Crystal; Symmetry; Case; Method; Remark; Result; measured
rhombohedral Hf4Ti3N7; R3m, #160; -; vdW-DF2; -; N(E) within ~0.4 eV of EF 0.377 states/eV per atom; -
Pd2AgGa; -; (110) film, about 8 Å thick, with Cd for the outermost Ag; GGA-PBEsol; -; N(E) within ~0.2 eV of EF 0.379 states/eV per atom; -
(11-20) rhombohedral Mg4RhPd2Au surface; R-3m, #166; film thickness 4.5 Å; r2SCAN meta-GGA; -; WF 3.8 eV; -
(010) monoclinic Sn5GeSe6 surface; C2/m, #12; film thickness 18.7 Å; r2SCAN meta-GGA; -; surface energy γ 0.3 J m-2; -
(001) monoclinic WPt3Ni surface; C2/c, #15; film thickness 8.8 Å; WC; doubtful: it includes the strain energy of another functional's geometry; surface energy γ 2.5 J m-2; -
CsAuTe; Pmma; (001) surface, 21.8 Å film; GGA-PBEsol; -; E_vac − E_VBM 3.5 eV; -
triclinic Ag4Hg2Ge2Te3SSe4; P1, #1; -; GGA-PBEsol; -; "D_calc 6.513 g/cm³; average nearest-neighbor distance 2.494 angstrom; lattice parameter a 7.330 angstrom; b 7.334 angstrom; c-axis lattice parameter 8.604 angstrom; mean separation ⟨d⟩ between sulfur and its 4 closest neighbors 2.480 angstrom"; -
ordered InTe0.5S0.5; -; Se_{S} center in a sheet, site fraction 1/9; GGA-PBEsol; doubtful; electron affinity 4.7 eV; -
tetragonal HfTi2C2N; I4mm, #107; -; GGA-PBEsol; -; "N(E) within ~0.2 eV of EF 0.260 states/eV per atom; arithmetic mean of the Voigt and Reuss shear moduli 203.3 GPa; E_VRH 485.5 GPa; elastic stiffness coefficient c11 517.4 GPa; elastic stiffness coefficient c12 147.8 GPa; elastic stiffness coefficient c13 113.7 GPa"; -
hexagonal La2O3; P-3m1; Si substituting for O (6-fold site), 16.7% Si; HSE06 hybrid DFT; -; "theoretical largest energy gap near the Fermi level 1.367 eV; theoretical energy gap between occupied and unoccupied states 0.000 eV"; undoped La2O3 (P-3m1): band gap = 5.5 eV
orthorhombic Ti3MoSi4; Pmmm, #47; neutral Va_{Mo} center, 32-atom host supercell; r2SCAN meta-GGA; -; N(E) within ~0.4 eV of EF 0.602 states/eV per atom; -
CaY2Al9; R-3m; neutral Y-on-Ca antisite, 48-atom cell; WC; -; N(E) within ~0.4 eV of EF 0.473 states/eV per atom; -